| Formula | Space group | Theory | Result |
|---|---|---|---|
| tetragonal Ag4As3Ba2Sb | P-4m2 | r²SCAN | reflectance (450 nm) 40 %; reflectance (550 nm) 36 %; reflectance (633 nm) 27 %; reflectance (650 nm) 25 % |
| monoclinic MnO11P3Sr2 | P21/c | r2SCAN+U | hole mass (along a) 1.5 m_e; hole mass (along b) 47 m_e |